Calculated properties

| Compound | Space group | Method | Mean distance from the Si site to its 12 nearest neighbours [Å] |
|---|---|---|---|
| SiAl6 | C2/m | DFT-PBEsol | 2.797 |